Task: estimate the r2SCAN result for Hg4Pd2Y3 (C2/m, No. 12).
Answer: near-Fermi-level density of states (DOS, window half-width ≈ 0.2 eV) 0.485 states/eV per atom

Q: What does HSE06 give for IrCuAl2 (Cmme)?
A: The heat of formation is -0.80 eV/atom.

Q: What does MACE-MPA-0 (machine-learned potential) give for Ag3Ba2YO6 (P4/mmm, No. 123)?
A: The heat of formation is -1.70 eV/atom.

Task: estimate the SevenNet-l3i5 (machine-learned potential) result for Ni6Mn (C2/m, No. 12).
Answer: softest optical mode frequency at q = 0 (negative if unstable) 111.9 cm-1

Q: What does HSE06+D3(BJ) give for titanium(IV) sulfide (TiS2) (P63/mmc, No. 194) (remark: doubtful: it includes the strain energy of another functional's geometry)?
A: The total-energy difference E − E_C2/m is -90.94 meV per atom.

Q: What does HSE06 give for SnCdK2I6 (R3, No. 146)?
A: The atomic volume is 43.2 Å3/atom.

Task: estimate the LDA result for TaHfS3Te (P3m1, No. 156) (remark: doubtful).
Answer: near-Fermi-level density of states (DOS, window half-width ≈ 0.2 eV) 0.519 states/eV per atom

Task: estimate the LDA result for Al2CuRu (P4/mmm, No. 123).
Answer: atomic volume 12.7 Å3/atom